Formula & Space group & Method & Result \\
\hline
Ca6ZnGa3 & #11 & r2SCAN & plasma frequency ω_p 1.52 eV; √⟨v_F²⟩ 2.74 ×10⁵ m/s; ρ·λ 61.2 ×10⁻¹⁶ Ω m²; min. plasma freq. 1.10 eV; largest intraband plasma frequency 1.89 eV; ρλ product along the best axis 40.2 ×10⁻¹⁶ Ω m² \\
La5Mg4Cu & #123 & r2SCAN & plasma frequency ω_p 3.04 eV; √⟨v_F²⟩ 3.46 ×10⁵ m/s; ρ·λ 22.0 ×10⁻¹⁶ Ω m²; min. plasma freq. 2.89 eV; largest intraband plasma frequency 3.32 eV; ρλ product along the best axis 20.8 ×10⁻¹⁶ Ω m² \\
Hf2Rh5Ge & #55 & r2SCAN & plasma frequency ω_p 2.61 eV; √⟨v_F²⟩ 2.98 ×10⁵ m/s; ρ·λ 22.7 ×10⁻¹⁶ Ω m²; min. plasma freq. 1.97 eV; largest intraband plasma frequency 3.13 eV; ρλ product along the best axis 15.5 ×10⁻¹⁶ Ω m² \\
Ni8Rh6Pt & P-1 & r2SCAN & plasma frequency ω_p 3.79 eV; √⟨v_F²⟩ 2.62 ×10⁵ m/s; ρ·λ 10.3 ×10⁻¹⁶ Ω m²; min. plasma freq. 3.54 eV; largest intraband plasma frequency 4.02 eV; ρλ product along the best axis 9.38 ×10⁻¹⁶ Ω m² \\
ScTi9N9 & P-1 & r2SCAN & plasma frequency ω_p 3.18 eV; √⟨v_F²⟩ 3.16 ×10⁵ m/s; ρ·λ 16.8 ×10⁻¹⁶ Ω m²; min. plasma freq. 2.77 eV; largest intraband plasma frequency 3.49 eV; ρλ product along the best axis 14.4 ×10⁻¹⁶ Ω m² \\
Hf3Se2 & #139 & r2SCAN+rVV10 & plasma frequency ω_p 3.60 eV; √⟨v_F²⟩ 5.89 ×10⁵ m/s; ρ·λ 23.0 ×10⁻¹⁶ Ω m²; min. plasma freq. 1.42 eV; largest intraband plasma frequency 4.29 eV; ρλ product along the best axis 16.3 ×10⁻¹⁶ Ω m² \\
Cu2ZnGeTe4 & #121 & r2SCAN+rVV10 & plasma frequency ω_p 0.53 eV; √⟨v_F²⟩ 2.88 ×10⁵ m/s; ρ·λ 556 ×10⁻¹⁶ Ω m²; min. plasma freq. 0.49 eV; largest intraband plasma frequency 0.55 eV; ρλ product along the best axis 539 ×10⁻¹⁶ Ω m² \\
ZnInSb & #62 & r2SCAN+rVV10 & plasma frequency ω_p 1.36 eV; √⟨v_F²⟩ 4.64 ×10⁵ m/s; ρ·λ 135 ×10⁻¹⁶ Ω m²; min. plasma freq. 0.98 eV; largest intraband plasma frequency 1.70 eV; ρλ product along the best axis 97.1 ×10⁻¹⁶ Ω m² \\
Cu6AgSn & #187 & r2SCAN & plasma frequency ω_p 6.29 eV; √⟨v_F²⟩ 8.66 ×10⁵ m/s; ρ·λ 11.8 ×10⁻¹⁶ Ω m²; min. plasma freq. 5.56 eV; largest intraband plasma frequency 7.53 eV; ρλ product along the best axis 8.34 ×10⁻¹⁶ Ω m² \\
Ba4Sr4Ca5 & #87 & r2SCAN & plasma frequency ω_p 1.16 eV; √⟨v_F²⟩ 1.96 ×10⁵ m/s; ρ·λ 82.6 ×10⁻¹⁶ Ω m²; min. plasma freq. 1.08 eV; largest intraband plasma frequency 1.31 eV; ρλ product along the best axis 62.2 ×10⁻¹⁶ Ω m² \\
Sc2VC3 & #55 & r2SCAN & plasma frequency ω_p 2.54 eV; √⟨v_F²⟩ 2.57 ×10⁵ m/s; ρ·λ 21.6 ×10⁻¹⁶ Ω m²; min. plasma freq. 2.03 eV; largest intraband plasma frequency 3.19 eV; ρλ product along the best axis 13.5 ×10⁻¹⁶ Ω m² \\
TiCu6Zn5 & Cmmm & r2SCAN & plasma frequency ω_p 4.47 eV; √⟨v_F²⟩ 5.85 ×10⁵ m/s; ρ·λ 16.0 ×10⁻¹⁶ Ω m²; min. plasma freq. 3.44 eV; largest intraband plasma frequency 5.35 eV; ρλ product along the best axis 10.9 ×10⁻¹⁶ Ω m² \\
Ra3In2Bi4 & #12 & r2SCAN+rVV10 & plasma frequency ω_p 1.14 eV; √⟨v_F²⟩ 3.91 ×10⁵ m/s; ρ·λ 158 ×10⁻¹⁶ Ω m²; min. plasma freq. 0.76 eV; largest intraband plasma frequency 1.40 eV; ρλ product along the best axis 106 ×10⁻¹⁶ Ω m² \\
Y2Ni3Rh & R-3m & r2SCAN & plasma frequency ω_p 3.70 eV; √⟨v_F²⟩ 2.84 ×10⁵ m/s; ρ·λ 11.2 ×10⁻¹⁶ Ω m²; min. plasma freq. 3.69 eV; largest intraband plasma frequency 3.70 eV; ρλ product along the best axis 11.1 ×10⁻¹⁶ Ω m² \\
Sr3Pt4Si2 & #12 & r2SCAN & plasma frequency ω_p 3.13 eV; √⟨v_F²⟩ 4.95 ×10⁵ m/s; ρ·λ 27.4 ×10⁻¹⁶ Ω m²; min. plasma freq. 1.18 eV; largest intraband plasma frequency 4.43 eV; ρλ product along the best axis 14.7 ×10⁻¹⁶ Ω m² \\
SrPd2ZnAl & #119 & r2SCAN & plasma frequency ω_p 5.69 eV; √⟨v_F²⟩ 8.11 ×10⁵ m/s; ρ·λ 13.1 ×10⁻¹⁶ Ω m²; min. plasma freq. 4.60 eV; largest intraband plasma frequency 6.16 eV; ρλ product along the best axis 11.2 ×10⁻¹⁶ Ω m² \\
Zr4In2CP & #164 & r2SCAN & plasma frequency ω_p 2.98 eV; √⟨v_F²⟩ 3.74 ×10⁵ m/s; ρ·λ 23.9 ×10⁻¹⁶ Ω m²; min. plasma freq. 2.01 eV; largest intraband plasma frequency 3.36 eV; ρλ product along the best axis 18.9 ×10⁻¹⁶ Ω m² \\
La2Cu3Ga4Sn & #115 & r2SCAN & plasma frequency ω_p 4.50 eV; √⟨v_F²⟩ 6.49 ×10⁵ m/s; ρ·λ 16.8 ×10⁻¹⁶ Ω m²; min. plasma freq. 3.08 eV; largest intraband plasma frequency 5.06 eV; ρλ product along the best axis 13.7 ×10⁻¹⁶ Ω m² \\
ZrTa4S8 & #194 & r2SCAN & plasma frequency ω_p 0.49 eV; √⟨v_F²⟩ 1.59 ×10⁵ m/s; ρ·λ 450 ×10⁻¹⁶ Ω m²; min. plasma freq. 0.49 eV; largest intraband plasma frequency 0.51 eV; ρλ product along the best axis 391 ×10⁻¹⁶ Ω m² \\
Ir2Zn3Ga & #15 & r2SCAN & plasma frequency ω_p 3.90 eV; √⟨v_F²⟩ 5.01 ×10⁵ m/s; ρ·λ 17.7 ×10⁻¹⁶ Ω m²; min. plasma freq. 3.33 eV; largest intraband plasma frequency 4.44 eV; ρλ product along the best axis 14.7 ×10⁻¹⁶ Ω m² \\
Nb14RhSn & Cmmm & r2SCAN & plasma frequency ω_p 4.24 eV; √⟨v_F²⟩ 3.62 ×10⁵ m/s; ρ·λ 10.7 ×10⁻¹⁶ Ω m²; min. plasma freq. 3.33 eV; largest intraband plasma frequency 5.29 eV; ρλ product along the best axis 6.88 ×10⁻¹⁶ Ω m² \\
Pd15Ga4Bi & #123 & r2SCAN & plasma frequency ω_p 3.08 eV; √⟨v_F²⟩ 2.91 ×10⁵ m/s; ρ·λ 17.6 ×10⁻¹⁶ Ω m²; min. plasma freq. 2.37 eV; largest intraband plasma frequency 3.38 eV; ρλ product along the best axis 14.6 ×10⁻¹⁶ Ω m² \\
La6Rh2N & P21/c & r2SCAN & plasma frequency ω_p 1.60 eV; √⟨v_F²⟩ 1.73 ×10⁵ m/s; ρ·λ 36.2 ×10⁻¹⁶ Ω m²; min. plasma freq. 1.40 eV; largest intraband plasma frequency 1.72 eV; ρλ product along the best axis 31.2 ×10⁻¹⁶ Ω m² \\
Hf4TiCu & #123 & r2SCAN & plasma frequency ω_p 2.67 eV; √⟨v_F²⟩ 2.68 ×10⁵ m/s; ρ·λ 20.1 ×10⁻¹⁶ Ω m²; min. plasma freq. 2.60 eV; largest intraband plasma frequency 2.82 eV; ρλ product along the best axis 19.6 ×10⁻¹⁶ Ω m² \\
Mn4RhPd3 & #47 & r2SCAN & plasma frequency ω_p 3.32 eV; √⟨v_F²⟩ 4.02 ×10⁵ m/s; ρ·λ 19.7 ×10⁻¹⁶ Ω m²; min. plasma freq. 2.89 eV; largest intraband plasma frequency 3.86 eV; ρλ product along the best axis 14.5 ×10⁻¹⁶ Ω m² \\
Zn4As2P & #227 & r2SCAN & plasma frequency ω_p 3.10 eV; √⟨v_F²⟩ 4.36 ×10⁵ m/s; ρ·λ 24.3 ×10⁻¹⁶ Ω m² \\
YPt3Ga4 & #123 & r2SCAN & plasma frequency ω_p 5.99 eV; √⟨v_F²⟩ 7.39 ×10⁵ m/s; ρ·λ 10.9 ×10⁻¹⁶ Ω m²; min. plasma freq. 5.07 eV; largest intraband plasma frequency 6.41 eV; ρλ product along the best axis 9.59 ×10⁻¹⁶ Ω m² \\
BaZn6Ga12 & #166 & r2SCAN & plasma frequency ω_p 5.17 eV; √⟨v_F²⟩ 7.77 ×10⁵ m/s; ρ·λ 15.2 ×10⁻¹⁶ Ω m²; min. plasma freq. 4.96 eV; largest intraband plasma frequency 5.57 eV; ρλ product along the best axis 13.6 ×10⁻¹⁶ Ω m² \\
V6MnGa5 & #65 & r2SCAN & plasma frequency ω_p 2.04 eV; √⟨v_F²⟩ 2.62 ×10⁵ m/s; ρ·λ 34.3 ×10⁻¹⁶ Ω m²; min. plasma freq. 1.49 eV; largest intraband plasma frequency 2.36 eV; ρλ product along the best axis 27.8 ×10⁻¹⁶ Ω m² \\
La5CuAg4 & #123 & r2SCAN & plasma frequency ω_p 4.50 eV; √⟨v_F²⟩ 5.40 ×10⁵ m/s; ρ·λ 13.7 ×10⁻¹⁶ Ω m²; min. plasma freq. 3.78 eV; largest intraband plasma frequency 4.82 eV; ρλ product along the best axis 11.9 ×10⁻¹⁶ Ω m² \\
Zr3NiPd3As4 & #6 & r2SCAN & plasma frequency ω_p 0.97 eV; √⟨v_F²⟩ 2.15 ×10⁵ m/s; ρ·λ 121 ×10⁻¹⁶ Ω m²; min. plasma freq. 0.69 eV; largest intraband plasma frequency 1.16 eV; ρλ product along the best axis 81.0 ×10⁻¹⁶ Ω m² \\
Ti6IrAl & #38 & r2SCAN & plasma frequency ω_p 1.23 eV; √⟨v_F²⟩ 1.40 ×10⁵ m/s; ρ·λ 51.1 ×10⁻¹⁶ Ω m²; min. plasma freq. 1.07 eV; largest intraband plasma frequency 1.44 eV; ρλ product along the best axis 39.1 ×10⁻¹⁶ Ω m² \\